Simulation summary

compound & case & theory & remark & result \\
\hline
anatase TiO2 with 1 Nd for Ti and 1 interstitial H in 8 formula units & lowest arrangement found, stress-free, space group P1, the ideal anatase cell's axes a ≤ b & DFT-LDA & not checked against measurements; includes local shifts around the defects & site-averaged Ti polar displacement δ$_a$ 0.036 Å; average polar shift of Ti in the b direction 0.031 Å; mean polar off-centring of titanium along the c axis 0.056 Å \\
superlattice built from repeated rutile TiO$_2$/SnO$_2$ (100) bilayers & 2 and 2 cation planes in turn, stress-free, space group Pc, the ideal rutile cell's axes & r²SCAN+rVV10 & not checked against measurements; undoped rutile TiO2 comes out much too soft & site-averaged Ti polar displacement δ$_a$ 0.000 Å; average polar shift of Ti in the b direction 0.009 Å; mean polar off-centring of titanium along the c axis 0.142 Å \\
rutile TiO2 with 2 Al for Ti and 1 O vacancy in 8 formula units & lowest arrangement found, (110) film at +2% biaxial strain, space group Cm, the ideal rutile cell's axes a ≤ b & GGA-PBEsol & not checked against measurements; undoped rutile TiO2 comes out much too soft; includes local shifts around the defects & site-averaged Ti polar displacement δ$_a$ 0.025 Å; average polar shift of Ti in the b direction 0.025 Å; mean polar off-centring of titanium along the c axis 0.111 Å \\
Gd-doped rutile TiO$_2$ with 2 Gd replacing Ti and 1 O vacancy per 16 formula units & lowest arrangement found, stress-free, space group P1, the ideal rutile cell's axes a ≤ b & DFT-LDA & not checked against measurements; the rutile cell is partly reconstructed; the rutile cell can't hold a distortion that may lower it; undoped rutile TiO2 comes out much too soft; includes local shifts around the defects & site-averaged Ti polar displacement δ$_a$ 0.042 Å; average polar shift of Ti in the b direction 0.042 Å; mean polar off-centring of titanium along the c axis 0.025 Å \\
SrTiO$_3$-based perovskite alloy with 1 Y on the Ti sublattice and 1 F on the O sublattice per 8 formula units & lowest arrangement found, stress-free, space group P1, pseudocubic axes a ≤ b ≤ c & DFT-LDA & not checked against measurements; omits the quantum motion that keeps real SrTiO3 non-polar; includes local shifts around the defects & site-averaged Ti polar displacement δ$_a$ 0.063 Å; average polar shift of Ti in the b direction 0.078 Å; mean polar off-centring of titanium along the c axis 0.076 Å \\
SrTiO$_3$-based perovskite alloy with 1 La on the Sr sublattice and 1 Al on the Ti sublattice per 4 formula units & lowest arrangement found, (111) film at -2% biaxial strain, space group P1, pseudocubic axes a ≤ b ≤ c & r²SCAN+rVV10 & not checked against measurements; for one orientation of the dopants; omits the quantum motion that keeps real SrTiO3 non-polar; includes local shifts around the defects & site-averaged Ti polar displacement δ$_a$ 0.004 Å; average polar shift of Ti in the b direction 0.003 Å; mean polar off-centring of titanium along the c axis 0.006 Å \\
perovskite modification of CaTiO$_3$ & (001) film at -1% biaxial strain, space group Pm, pseudocubic axes a ≤ b & r²SCAN+rVV10 & not checked against measurements; functionals disagree on whether it's polar & site-averaged Ti polar displacement δ$_a$ 0.000 Å; average polar shift of Ti in the b direction 0.001 Å; mean polar off-centring of titanium along the c axis 0.044 Å \\
anatase-phase TiO$_2$ with 1 Zn substituted for Ti and 2 H inserted interstitially in a cell of 8 formula units & lowest arrangement found, stress-free, space group P1, the ideal anatase cell's axes a ≤ b & r²SCAN+rVV10 & not checked against measurements; includes local shifts around the defects & site-averaged Ti polar displacement δ$_a$ 0.031 Å; average polar shift of Ti in the b direction 0.008 Å; mean polar off-centring of titanium along the c axis 0.001 Å \\
(Y, H) co-doped rutile TiO$_2$ (1 Ti-site Y and 1 interstitial H in 16 f.u.) & lowest arrangement found, stress-free, space group P1, the ideal rutile cell's axes a ≤ b & GGA-PBEsol & not checked against measurements; the rutile cell can't hold a distortion that may lower it; undoped rutile TiO2 comes out much too soft; includes local shifts around the defects & site-averaged Ti polar displacement δ$_a$ 0.021 Å; average polar shift of Ti in the b direction 0.019 Å; mean polar off-centring of titanium along the c axis 0.042 Å \\
a (110) superlattice of rutile TiO2 and SnO2 & 3 and 1 cation planes in turn, stress-free, space group P1, the ideal rutile cell's axes a ≤ b & DFT-LDA & not checked against measurements; the rutile cell can't hold a distortion that may lower it; undoped rutile TiO2 comes out much too soft & site-averaged Ti polar displacement δ$_a$ 0.025 Å; average polar shift of Ti in the b direction 0.025 Å; mean polar off-centring of titanium along the c axis 0.016 Å \\
rutile TiO$_2$ supercell (8 formula units) with 1 Hf substituting for Ti & (001) film at +2% biaxial strain, space group P1, the ideal rutile cell's axes a ≤ b & GGA-PBEsol & not checked against measurements; functionals disagree on how polar it is; undoped rutile TiO2 comes out much too soft; includes local shifts around the defects & site-averaged Ti polar displacement δ$_a$ 0.040 Å; average polar shift of Ti in the b direction 0.022 Å; mean polar off-centring of titanium along the c axis 0.001 Å \\
rutile TiO2 with 2 Sr for Ti and 2 O vacancies in 8 formula units & lowest arrangement found, stress-free, space group P1, the ideal rutile cell's axes a ≤ b & GGA-PBEsol & not checked against measurements; the rutile cell is probably only metastable; the rutile cell is partly reconstructed; functionals give different forms of the rutile cell; undoped rutile TiO2 comes out much too soft; includes local shifts around the defects & site-averaged Ti polar displacement δ$_a$ 0.051 Å; average polar shift of Ti in the b direction 0.016 Å; mean polar off-centring of titanium along the c axis 0.058 Å; P$_{ionic}$ from formal oxidation states 22.1 μC/cm2 \\